formula	space group	theory	result
Sr2Ir2AlSi	P4mm	r2SCAN	interband ε2 (3 eV) 7.5; interband ε2 (5 eV) 4.6
Ag3 Au2 Ba1	P6/mmm, hexagonal	r2SCAN	interband ε2 (3 eV) 3.8; interband ε2 (5 eV) 5.0
Mg2Cu3In3	P63/mcm	r2SCAN	interband ε2 (0.5 eV) 101; interband ε2 (0.75 eV) 70; interband ε2 (1 eV) 44; interband ε2 (1.25 eV) 26; interband ε2 (1.5 eV) 36; interband ε2 (2 eV) 27
germanium monosulfide	Pmma, orthorhombic	r²SCAN+rVV10	interband ε2 (3 eV) 1.3; interband ε2 (5 eV) 11
S1 Sc1 Se2	Cmcm, orthorhombic	r²SCAN+rVV10	interband ε2 (3 eV) 6.3; interband ε2 (5 eV) 9.2
Ca3 Ga4 Y1	P4/mmm, tetragonal	r2SCAN	interband ε2 (0.5 eV) 37; interband ε2 (0.75 eV) 24; interband ε2 (1 eV) 22; interband ε2 (1.25 eV) 20; interband ε2 (1.5 eV) 18; interband ε2 (2 eV) 20
ZrNi4Si2	P42/mnm	r2SCAN	interband ε2 (0.5 eV) 119; interband ε2 (0.75 eV) 52; interband ε2 (1 eV) 29; interband ε2 (1.25 eV) 32; interband ε2 (1.5 eV) 31; interband ε2 (2 eV) 15
ScMgPdAl	F-43m	r2SCAN	interband ε2 (3 eV) 11; interband ε2 (5 eV) 8.7
Mo1 Ru4 Zr5	P4/mmm, tetragonal	r2SCAN	interband ε2 (3 eV) 20; interband ε2 (5 eV) 13
Sc3Ni2In3	P-62m	r2SCAN	interband ε2 (3 eV) 12; interband ε2 (5 eV) 7.4
Ba1 Mg9 Pt2	I4_1/amd, tetragonal	r2SCAN	interband ε2 (0.5 eV) 119; interband ε2 (0.75 eV) 69; interband ε2 (1 eV) 45; interband ε2 (1.25 eV) 29; interband ε2 (1.5 eV) 22; interband ε2 (2 eV) 14
Nb1 Te3	P2_1/m, monoclinic	r²SCAN+rVV10	interband ε2 (0.5 eV) 30; interband ε2 (0.75 eV) 17; interband ε2 (1 eV) 11; interband ε2 (1.25 eV) 9.4; interband ε2 (1.5 eV) 9.6; interband ε2 (2 eV) 10
Ga1 In3 Sr2	Cm, monoclinic	r2SCAN	interband ε2 (3 eV) 15; interband ε2 (5 eV) 3.7
Au8 Pd2 Sn1	C2/m, monoclinic	r2SCAN	interband ε2 (3 eV) 9.1; interband ε2 (5 eV) 5.7
Pd2 Pu1 Si2	I4/mmm, tetragonal	r2SCAN	interband ε2 (3 eV) 7.9; interband ε2 (5 eV) 8.0
Mg1 Ru5 Y6	Immm, orthorhombic	r2SCAN	interband ε2 (3 eV) 12; interband ε2 (5 eV) 8.8